Calculated properties

crystal & space group & case & theory & remark & result \\
\hline
MoNi7 & Fm-3m & (001) plane strained biaxially by -1.5% & DFT-PBEsol & - & spin polarisation near the Fermi level -24.18 %; largest spin moment on one atom 0.612 μB; energy relative to the unstrained cell 4.673 meV/atom; mean in-plane stress, positive in tension -4.525 GPa \\
MnRu5Si4 & P4/mmm & - & DFT (r2SCAN) & not the ground state; doubtful & spin polarisation near the Fermi level 54.74 % \\
MgV4Co5 & P4/mmm & - & DFT (r2SCAN) & - & spin polarisation near the Fermi level 76.56 % \\
Fe5CoAl2 & Pbam & at the lattice parameters of Fe5CoGa2 & DFT (r2SCAN) & - & spin polarisation near the Fermi level -40.65 %; largest spin moment on one atom 2.677 μB \\
FeWS2Se2 & C2/m & at the lattice parameters of SnWS2Se2 & HLE17 & doubtful & spin polarisation near the Fermi level -32.57 % \\
CrC & Fm-3m & -2% biaxial strain in the (001) plane & DFT-PBEsol & doubtful & spin polarisation near the Fermi level 28.07 %; largest spin moment on one atom 0.488 μB \\
Ta2WVTe8 & P3m1 & -1.6% biaxial strain in the (0001) plane & rev-vdW-DF2 & - & spin polarisation near the Fermi level -3.43 %; largest spin moment on one atom 0.855 μB; mean in-plane stress, positive in tension -2.138 GPa \\
MnTiVO4 & Cm & - & DFT-PBEsol & - & spin polarisation near the Fermi level -58.56 %; largest spin moment on one atom 4.146 μB \\
Ti4NbCo5 & P4/mmm & under 12 GPa pressure & DFT-PBEsol & - & spin polarisation near the Fermi level 9.56 % \\
NdZnAl & P-62m & - & DFT-PBEsol & - & spin polarisation near the Fermi level 69.61 %; largest spin moment on one atom 3.150 μB \\
TiInF6 & R-3m & - & DFT-PBEsol & - & spin polarisation near the Fermi level 6.31 % \\
Na3NiO2 & P42/mnm & FM ordering & DFT-PBEsol & - & spin polarisation near the Fermi level -97.54 %; largest spin moment on one atom 0.766 μB \\
Pt7Co4 & P-1 & - & TM & - & spin polarisation near the Fermi level -40.09 %; largest spin moment on one atom 2.007 μB \\
Ni2Cu4Al & R3m & - & hybrid DFT (HSE06) & doubtful & spin polarisation near the Fermi level -10.63 % \\
RbCuScF6 & P312 & on the lattice of RbCuAlF6 & MS-B86bl & - & spin polarisation near the Fermi level -100 %; largest spin moment on one atom 0.774 μB \\
TiVMo2O6 & R3 & - & DFT (r2SCAN) & doubtful & spin polarisation near the Fermi level -28.67 %; largest spin moment on one atom 1.643 μB \\